| crystal | system | method | remark | result |
|---|---|---|---|---|
| ZnO (zinc(II) oxide) | Sn-N pair (SnZn–NO), Cs-symmetric defect, net charge +1 | r2SCAN | - | mean N–Zn distance (defect N to 3 Zn neighbours) 1.964 Å; total spin moment m_spin 0 μ_B |
| hydrogen-passivated silicon (001) 2×1 surface at +1.5% strain parallel to the surface | neutral Bi atom on Si's site, A = 2.44 nm² per surface cell | HSE06-D3(BJ)//r²SCAN+rVV10 | r2SCAN+rVV10 missed its lab check; its electronic state is in doubt | sixth-layer segregation energy, referenced to the ninth layer, negative if favourable -0.02 eV; segregation energy from the ninth atomic layer to the top atomic layer, with that site's H released to the gas as ½ H₂, negative if favourable -1.50 eV |
| Mo(CO)₆ on Mo(321) with 6.6 preadsorbed CO per nm² | in-plane cell area 1.67 nm² | rev-vdW-DF2 | an adsorbed state may be short-lived | shortest Mo_ads–Mo_surf distance 2.87 Å; shortest C–Mo bond length between adsorbate and surface 2.12 Å; shortest O–Mo bond length between adsorbate and surface 2.08 Å; d_max(Mo-C) within the adsorbate 2.23 Å; d_max(C-O) within the adsorbate 1.41 Å |
| a-In-Ga-O (cation ratio In:Ga = 2:1) | In atom (bonded to 6 O; 3.51 Å from the defect) at an O vacancy (charge +2; the missing O was bonded to 2 In and 1 Ga; nearest metals In at 2.2 Å, In at 2.2 Å, Ga at 2.9 Å, In at 3.1 Å and Ga at 3.2 Å) | HSE06 on r²SCAN geometries | such values missed their lab check, which had only other elements; a learned potential made the glass | C_Q(¹¹⁵In) 157 MHz |